Computed values

Al2SeS (P3m1) | LDA | theoretical band gap: 1.17 eV
Rb2N2O3Se2S (Pm), +1.6% biaxial strain in the (001) plane, other dimensions held | PBEsol | theoretical band gap: 1.10 eV
HgZn2S3 (P63mc) | PBE0@PBE | theoretical band gap: 2.31 eV
Ge2ZrTiO6 (I4mm), at 15 gigapascals | HSE06 | theoretical band gap: 2.30 eV
SnGe7Se8 (Cm) | LDA | theoretical band gap: 0.74 eV
Cu2O (Pn-3m) | GW (G₀W₀@PBEsol) | theoretical band gap: 1.31 eV; vs expt.: band gap 2.17 eV (0 K, direct)
InGaAlP3 (P3m1) | GW (G₀W₀@PBE) | theoretical band gap: 1.81 eV
Fe2NiSi (F-43m), at 15 GPa | LDA | theoretical band gap: 0.00 eV